DFT results

At the DFT-HSE06 level, thallium perrhenate (P2$_1$3, No. 198) shows a calculated E$_g$^dir of 4.92 eV.
At the HSE06 (with r²SCAN's spin-orbit coupling added) level, RaTeI (P4bm, No. 100) (gap: HSE06, wavelength: 589, thickness: 500) shows a calculated band gap with SOC of 1.38 eV and a calculated E$_g$^dir − E$_g$ (with SOC) of 0.06 eV.
At the DFT-PBEsol level, KNb$_2$O$_5$ (I4$_1$/amd, No. 141) (wavelength: 633, thickness: 10) shows a 633 nm reflectivity contrast between light polarizations of 56 points, a mean absorption cross section per unit volume of a small sphere in water at wavelengths from 400 to 700 nm of 8.0 μm² per μm³, a mean absorption cross section per unit volume of a small sphere in water at wavelengths from 700 to 1350 nm of 24.2 μm² per μm³ and an average interband ε$_2$ from 800 to 2500 nm of 9.6.
According to DFT-HSE06, Li$_5$N$_2$H (Imm2, No. 44) has a calculated energy band gap of 2.2 eV.
At the phonons alone in PBEsol, at 300 K level, NbH (I-4m2) shows an electron MFP at 300 K of 13.3 nm.
At the DFT-r2SCAN level, FeIr (Pm$\bar{3}$m, No. 221) shows an attenuation length at a wavelength of 30.4 nm from time-dependent DFT of 14.2 nm, an attenuation length at a wavelength of 58.4 nm from time-dependent DFT of 5.5 nm, a reflectivity at 30.4 nm (TDDFT) of 1.81 % and a reflectivity at 58.4 nm (TDDFT) of 18.8 %.
According to DFT-r2SCAN, SrYPt (Pnma, No. 62) has a density ρ of 7.24 g/cm³, a decomposition energy (negative if stable) of 71 meV per atom, a cohesive energy of 4.70 eV atom⁻¹ and a D(E$_F$) of 0.90 per eV per atom.
According to DFT-r2SCAN, NaLi$_2$Sb (F$\bar{4}$3m, No. 216) (remark: without LO-TO splitting) has a top zone-centre optical mode of 279 1/cm.
According to DFT-r2SCAN, PbPd$_2$Te$_6$ (P$\bar{3}$m1, No. 164) has a density ρ of 7.96 g/cm³, a cohesive energy of 2.99 eV atom⁻¹ and a D(E$_F$) of 0.452 per eV per atom.
According to DFT-r2SCAN, wurtzite-stannite Cu$_2$CdSiS$_4$ has a total magnetic moment per atom of 0.0 μ_B/atom.
At the DFT-r2SCAN level, SrYS$_2$ (R$\bar{3}$m, No. 166) shows an E$_f$ of -2.3 eV atom⁻¹.
At the DFT-r2SCAN level, LiGaTeCl$_2$ (Pmn2$_1$, No. 31) shows a cell volume per atom of 27 Å³ per atom.
At the r²SCAN+D4 level, Hg$_2$AsI (Pmma, No. 51) shows a density ρ of 7.56 g/cm³ and a decomposition energy (negative if stable) of 5 meV per atom.
According to DFT-HSE06, TlAlO2 (Pna21) has a calculated energy band gap of 3.6 eV.
According to r²SCAN, averaged at 300 K, double perovskite Cs2AgSbCl6 (Fm-3m) has a mean hole effective mass m$_h$* of 0.479 m_e.
According to PBEsol with the coupling to phonons, LaAg$_5$ (F$\bar{4}$3m, No. 216) has a γ of 6.47 mJ/(mol K²).